Computed values

At the TASK level, an N vacancy near the interface of SiO2 on polar GaN surfaces (at a depth of 1.3 Å in GaN, measured from interface 1 between its Ga face (0001) and SiO2) (remark: one site in one model; the defect moves or rebonds away from this site; includes a wider rearrangement of the stack; its rebonding leaves an atom further out short of a bond; the same calculation in HSE06 missed its lab check) shows a transition level above valence band of GaN (+3/+1) of 1.33 eV.

At the HISS level, interstitial H near the interface of Si3N4 on the polar faces of GaN (in Si3N4 (amorphous), d = 0.9 Å from interface 2 with GaN(000-1), N face, bonded to 1 N and to 1 Si in charge states +1 and -1, respectively) (remark: one site in one model; one charge is only metastable; the same calculation in HSE06 missed its lab check) shows a transition level above valence band of GaN (+1/0) of 5.23 eV.

According to TASK, an N vacancy near the interface of Al2O3 on GaN(0001) (3.5 Å into the GaN from interface 2, the N face, (000-1), of GaN against Al2O3, at a site bonded to 4 Ga) (remark: one site in one model; not converged with the cell's size; the same calculation in HSE06 missed its lab check) has a transition level above valence band of GaN (+3/+1) of 0.12 eV.